DFT results

We ran DFT-r2SCAN on Hf2InB2 (space group Cmmm) and found that its ε″ (interband, 0.5 eV) is 18, its ε″ (interband, 0.75 eV) is 20, its ε″ (interband, 1 eV) is 19, its ε″ (interband, 1.25 eV) is 19, its ε″ (interband, 1.5 eV) is 18 and its ε″ (interband, 2 eV) is 19. When InPb3Y2 (space group Cmmm) is calculated with DFT-r2SCAN, the ε″ (interband, 3 eV) is 14 and the ε″ (interband, 5 eV) is 7.0. We ran DFT-r2SCAN on Cu3GeSr2 (space group Fmmm) and found that its ε″ (interband, 0.5 eV) is 26, its ε″ (interband, 0.75 eV) is 26, its ε″ (interband, 1 eV) is 37, its ε″ (interband, 1.25 eV) is 31, its ε″ (interband, 1.5 eV) is 28 and its ε″ (interband, 2 eV) is 11. We ran DFT-r2SCAN on Ca3Zn3In8 (space group Immm) and found that its ε″ (interband, 0.5 eV) is 79, its ε″ (interband, 0.75 eV) is 69, its ε″ (interband, 1 eV) is 60, its ε″ (interband, 1.25 eV) is 46, its ε″ (interband, 1.5 eV) is 34 and its ε″ (interband, 2 eV) is 28. We ran DFT-r2SCAN on Ba3Rh4Sn4 (space group I-43m) and found that its ε″ (interband, 3 eV) is 9.9 and its ε″ (interband, 5 eV) is 4.9. When ThTcAl (space group Pnma) is calculated with DFT-r2SCAN, the ε″ (interband, 3 eV) is 22 and the ε″ (interband, 5 eV) is 11. We ran DFT-r2SCAN on Ca5Ag2In (space group I4/mcm) and found that its ε″ (interband, 0.5 eV) is 74, its ε″ (interband, 0.75 eV) is 45, its ε″ (interband, 1 eV) is 35, its ε″ (interband, 1.25 eV) is 27, its ε″ (interband, 1.5 eV) is 17 and its ε″ (interband, 2 eV) is 8.9. When Au2Ba2Sn3 (space group Cmcm) is calculated with DFT-r2SCAN, the ε″ (interband, 0.5 eV) is 26, the ε″ (interband, 0.75 eV) is 25, the ε″ (interband, 1 eV) is 17, the ε″ (interband, 1.25 eV) is 21, the ε″ (interband, 1.5 eV) is 22 and the ε″ (interband, 2 eV) is 19. We ran DFT-r2SCAN on GeY2Zn3 (space group Fmmm) and found that its ε″ (interband, 3 eV) is 12 and its ε″ (interband, 5 eV) is 9.5. When Ge2NdNi2 (space group I4/mmm) is calculated with DFT-r2SCAN, the ε″ (interband, 0.5 eV) is 56, the ε″ (interband, 0.75 eV) is 28, the ε″ (interband, 1 eV) is 15, the ε″ (interband, 1.25 eV) is 11, the ε″ (interband, 1.5 eV) is 11 and the ε″ (interband, 2 eV) is 9.0. We ran DFT-r2SCAN on CoIrRu (space group Imm2) and found that its ε″ (interband, 3 eV) is 21 and its ε″ (interband, 5 eV) is 6.8. When nickel digermanide (space group Cmce) is calculated with DFT-r2SCAN, the ε″ (interband, 0.5 eV) is 61, the ε″ (interband, 0.75 eV) is 39, the ε″ (interband, 1 eV) is 33, the ε″ (interband, 1.25 eV) is 27, the ε″ (interband, 1.5 eV) is 23 and the ε″ (interband, 2 eV) is 27. When LaPt2Y (space group Amm2) is calculated with DFT-r2SCAN, the ε″ (interband, 3 eV) is 14 and the ε″ (interband, 5 eV) is 8.9. When Ba3Ga2In2Pt4 (space group P-3m1) is calculated with DFT-r2SCAN, the ε″ (interband, 0.5 eV) is 60, the ε″ (interband, 0.75 eV) is 41, the ε″ (interband, 1 eV) is 26, the ε″ (interband, 1.25 eV) is 21, the ε″ (interband, 1.5 eV) is 16 and the ε″ (interband, 2 eV) is 15. We ran DFT-r2SCAN on CInLaY2 (space group P4/mmm) and found that its ε″ (interband, 0.5 eV) is 24, its ε″ (interband, 0.75 eV) is 20, its ε″ (interband, 1 eV) is 16, its ε″ (interband, 1.25 eV) is 16, its ε″ (interband, 1.5 eV) is 19 and its ε″ (interband, 2 eV) is 18. When N3YZr2 (space group I4/mmm) is calculated with DFT-r2SCAN, the ε″ (interband, 3 eV) is 2.0 and the ε″ (interband, 5 eV) is 5.4.